Computed values

GaAlN2 [R3m], +3.6% biaxial strain in the (0001) plane by PBEsol -> strain perpendicular to the (0001) plane -1.418 %